- Si0.5Ge0.5(100), with OH on each dimer's Si and H on its Ge, on alternate sides of the row, reaction Ge-H* + MoCl5 → Ge-MoCl4* + HCl, 1.22 nm² cell, gas at 10 Pa: transition-state theory on optB88-vdW//r²SCAN+rVV10 (remark: r2SCAN+rVV10 missed its lab check on sticking probabilities; a higher saddle may lie on the way; an unconfirmed saddle; one random arrangement of the alloy; with estimated vibrations) log10 of the net rate per site in s⁻¹, ignoring competing reactions (150 °C) 2.8, log10 of the net rate per site in s⁻¹, ignoring competing reactions (250 °C) 4.1, log10 of the net rate per site in s⁻¹, ignoring competing reactions (350 °C) 4.1, log10 of the net rate per site in s⁻¹, ignoring competing reactions (450 °C) 4.0
- bare Ru(0001), bis(ethylcyclopentadienyl)ruthenium adsorbed on a full inhibitor layer of 1,3-diisopropylimidazol-2-ylidene (bound by IiPr → C9H15N2* + ½ H2; 1.9 per nm²), 1.57 nm² cell, gas at 10 Pa: transition-state theory on rev-vdW-DF2//r²SCAN+rVV10 (remark: not checked against measurements; with estimated vibrations) log10 of the equilibrium fractional coverage by the intact molecule, ignoring reactions (250 °C) -9.6
- amorphous HfO2 with 6.7 F per nm², tricarbonyl(2,3-dimethylbutadiene)ruthenium adsorbed, 1.19 nm² cell: r²SCAN+rVV10 (remark: one patch of a glass that a learned potential made; the slab has a lower form) shortest distance from the molecule's O to the surface's Hf 2.57 Å, net Bader charge of the adsorbed molecule 0.02 e
- a-SiO2 slab with 4.1 surface OH per nm², reaction O-H* + Ir(MeCp)(chd) → O-Ir(chd)* + MeCpH (Ir(MeCp)(chd) = (1,3-cyclohexadiene)(methylcyclopentadienyl)iridium) at a full inhibitor layer of (dimethylamino)trimethylsilane (bound by SiMe3(NMe2) + H* → SiC3H9* + C2H7N; 2.8 per nm²), less one molecule per cell,, 1.45 nm² surface unit cell, gas-phase pressure of 10 Pa: transition-state theory on HSE06-D3(BJ)//r²SCAN+rVV10 (remark: not checked against measurements; one patch of a glass that a learned potential made; the slab has a lower form; with estimated vibrations) Arrhenius activation energy of the reaction from the adsorbed state (250 °C) 2.10 eV, log10 of the rate constant of the reaction from the adsorbed state in s⁻¹ (250 °C) -6.7, log10 of the reverse rate constant in s⁻¹ (250 °C) 8.3, log10 of the reaction probability per collision (250 °C) -18.4
- bare TiN(100), RuO4 adsorbed on a full inhibitor layer of methanesulfonic acid (bound by MeSO3H → CH3SO3* + ½ H2; 5.6 per nm²), 1.78 nm² cell, gas at 10 Pa: transition-state theory on rev-vdW-DF2//r²SCAN+rVV10 (remark: not checked against measurements; its electronic state is in doubt; the adsorbed precursor is ionized, so this holds only at about one per cell; with estimated vibrations) log10 of the equilibrium fractional coverage by the intact molecule, ignoring reactions (250 °C) -6.5
- pristine Mo(110), reaction [O]* + MoF6 → F* + [O]MoF5* at a full inhibitor layer of acetic acid (bound by AcOH → C2H3O* + O* + ½ H2; 3.9 per nm²), 1.54 nm² of surface per supercell: optB88-vdW//r²SCAN+rVV10 (remark: not checked against measurements; other bonds change too; what leaves is a radical) reaction energy (from the separated reactants to the separated products) 3.74 eV
- bare cubic-phase TaN(100) with a distortion, reaction MoO2Cl2 → MoO2Cl* + Cl* at a full inhibitor layer of bis(dimethylamino)dimethylsilane (bound by SiMe2(NMe2)2 → SiC4H12N* + C2H6N*; 1.3 per nm²), less one molecule per cell,, 1.54 nm² of surface per supercell: r²SCAN+rVV10 (remark: the ideal slab's distortion is peculiar to this cell) Bader charge of the reacting Ta atom at the transition state 2.00 e, Bader charge of the reacting N atom at the transition state -1.63 e, Bader charge of the reacting Mo atom at the transition state 1.52 e, Bader charge of the reacting Cl atom at the transition state -0.71 e
- disordered RuO2 adlayer on Ru(0001) with surface OH coverage of 3.8 per nm² (model of native RuOx on Ru), reaction [C4H12NSi]* + Ru(EtCp)2 → EtCp* + [C4H12NSi]Ru(EtCp)* (Ru(EtCp)2 = bis(ethylcyclopentadienyl)ruthenium) at a full inhibitor layer of bis(dimethylamino)dimethylsilane (bound by SiMe2(NMe2)2 + H* → SiC4H12N* + C2H7N; 1.9 per nm²), less one molecule per cell,, 1.57 nm² surface unit cell, gas-phase pressure of 10 Pa: transition-state theory on rev-vdW-DF2//r²SCAN+rVV10 (remark: not checked against measurements; a structure isn't fully relaxed; from a constrained structure, not a true saddle; its electronic state is in doubt; one patch of a glass that a learned potential made; with estimated vibrations) log10 of the rate constant of the reaction from the adsorbed state in s⁻¹ (250 °C) -34.4